First-principles data

crystal & space group & case & method & remark & result \\
\hline
gaseous FeBr2(CO)2 & - & name: dibromodicarbonyliron & ωB97M-V//ωB97X-D3(BJ) & not checked against measurements; unsure, as CCSD(T) disagrees & first vertical ionization energy 9.23 eV \\
(11-21)/[1-100] STGB of close-packed hexagonal Ti & - & pulled along its normal at 0 K with the lateral lattice held, 36-site bicrystal 5.1 Å across at its narrowest with boundaries 13 Å apart, 520 eV cutoff, strain counted from the clean bicrystal's length, tension positive & RPBE & a lower structure of the boundary may exist; the cell's two boundaries interact; not fully relaxed & stress along the loading direction at 33% strain 10.5 GPa \\
ordered Hf0.5Zr0.5O2 & Pc, no. 7 & La–F complex (LaHf–FO), polar orthorhombic phase, Hf and Zr in alternate (001) planes, charge +1, spin 1/2, on the O site with 1 Hf and 2 Zr at a mean 2.11 Å, about C1 symmetry, nucleus: La with 7 O at 2.29 to 2.98 Å and 1 F at 2.45 Å, part of the defect, 2.32 Å from the atom with the most spin & r2SCAN on HSE06 geometries & a lower, rearranged state exists; the isotropic part lacks core polarization & isotropic HFCC for lanthanum-139 117 MHz; anisotropic HF constant b of ¹³⁹La (defined by A∥ = a + 2b) 50.6 MHz \\
Cu & Fm-3m, no. 225 & foreign Pd atom on the (100) crystal face, unreconstructed, with the step along [011], on the vicinal (9 -1 1) surface with terraces 11.4 Å wide, one Pd per 7.6 Å of step, with Pd in place of a top-layer Cu atom at the step's foot & DFT-PBEsol & - & z − z(unrelaxed step edge) -1.64 Å; lateral offset from the unrelaxed step edge toward the lower terrace 1.35 Å; d_min(Pd-Cu) 2.53 Å \\
uncovered (0001) face of cobalt & - & C atom (bonded to H, O and C, and to Co of the surface) of intact adsorbed butanal, coverage 1.19 per nm² & RPBE ΔSCF on r2SCAN+rVV10 geometries & its lab check passed, but had no case like this & EB(C 1s) (EF = 0, calibrated to one experimental line) 284.76 eV \\
the aqueous conversion of [Cu(C6H6NO6)(H2O)2]⁻ (octahedral, doublet, ligand bound by 1 amine N and 3 carboxyl O) to [Cu(C6H6NO6)(H2O)]⁻ (trigonal bipyramidal, doublet, ligand bound by 1 amine N and 3 carboxyl O) & - & balanced by liquid water; ligand, in any protonation state: nitrilotriacetate & LC-ωPBE-D3(BJ)/SMD//B3LYP-D4 with no outer waters & not checked against measurements & Gibbs energy change under standard-state conditions at 25 °C -11.5 kJ mol⁻¹ \\
HfO2:(Al,Ta) in the polar Pca2₁ phase, on 6.25% and 6.25% of cation sites respectively & - & (001) film at -2% biaxial strain, one quasi-random Hf28Al2Ta2O64 cell, uniform polarization reversal through the tetragonal structure & HSE06 on r2SCAN+rVV10 geometries & not checked against measurements & polarization switching barrier 69.3 meV per formula unit \\
bixbyite In2O3 & Ia-3, no. 206 & Ti–C complex (TiIn–CO), charge +2, spin 1/2, on the In site with 6 O at a mean 2.19 Å, about C1 symmetry, nucleus: In with 5 O at 2.09 to 2.18 Å, 3.5 Å from the atom with the most spin & DFT-HSE06 & - & e²Qq/h of ¹¹⁵In 313 MHz; asymmetry parameter of the electric-field-gradient (EFG) tensor 0.23; atomic spin population (Voronoi partitioning) 0.004 electrons; l = 0 projected spin population in the atom's PAW sphere 0.001 electrons; PAW-sphere p spin population of the atom 0.002 electrons; d-projected spin magnetization within the atom's PAW sphere 0.001 electrons \\
ZnO & - & N–Cu complex (NO–CuZn), charge +3, spin 1/2, about Cs symmetry, nucleus: O with 1 N at 1.25 Å, 1.25 Å from the atom with the most spin & r2SCAN on HSE06 geometries & may be spin-contaminated; in a test radical the isotropic part was over 25% off the all-electron value & isotropic ¹⁷O hyperfine constant A_iso -49.9 MHz; anisotropic ¹⁷O hyperfine coupling constant b (A∥ = a + 2b) 31.8 MHz \\
bare W(110) & - & N atom (bonded to 2 C and Ta; one of 2 alike) of intact adsorbed Ta(NMe2)5, coverage 0.88 per nm² & r2SCAN ΔSCF on r2SCAN+rVV10 geometries & its lab check passed, but had no case like this; partly dissociated, with a bond stretched by over 18%; at best metastable, as a reacted form is lower; the hole is probably overscreened in this small cell; a charge-transfer final state, so the main line may lie higher & EB(N 1s) (EF = 0, calibrated to one experimental line) 398.02 eV \\
low quartz (SiO2) & - & Li–Mg complex (Li(i)–Mg(Si)), charge 0, spin 1/2, about C1 symmetry, nucleus: Si with 4 O at 1.60 to 1.63 Å, 3.73 Å from the atom with the most spin & PBEsol on HSE06 geometries & the isotropic part lacks core polarization & ²⁹Si Fermi contact term 3.33 MHz; anisotropic HF interaction constant b for ²⁹Si (defined by A∥ = a + 2b) -0.31 MHz \\
adsorbate-free RuAl(110) & - & ordered monolayer of the thiol C11H25NS (R-SH → RS* + ½ H2, R = 11-aminoundecyl), 5.32 molecules per nm², 2 per cell & rev-vdW-DF2 & not checked against measurements; r2SCAN+rVV10's magnetism here may be an artefact & monolayer formation energy per molecule from the uncoated substrate and the vapor (negative values favorable) -2.93 eV; ΔE_rxn per unit area (vs uncoated surface + gas, negative if exothermic) -15.6 eV/nm²; WF of the uncoated surface 4.94 eV \\